Calculated properties

We ran rev-vdW-DF2 on the band of the O-H stretch of hydrogen-bonded OH bonded to Si (2 modes per cell) at the reacting site after the step O-H* + Si(nPr)(OMe)3 → O-Si(nPr)(OMe)2* + MeOH on amorphous SiO2 with 4.1 OH per nm² (1.5 nm² cell) (remark: not checked against measurements; one small patch, and a learned potential made the glass; the product may have lower forms) and found that its IR intensity per cell from the dynamic dipole normal to the surface is 400 km/mol.
We ran DFT-PBEsol on the band of the scissor of SiH2 bonded to two Si (2 modes per cell) at the reacting site before the step H* + H* → H2(g) (with both atoms from the first of two neighbouring top atoms that aren't dimerised (SiH-H and SiH-H); each site atom also has an outer H) on H-passivated Si(001)-2×1 (supercell cross-section 2.4 nm²) (remark: not checked against measurements; rough, from few k-points) and found that its infrared intensity per cell, sum of the two in-plane polarizations is 21 km/mol.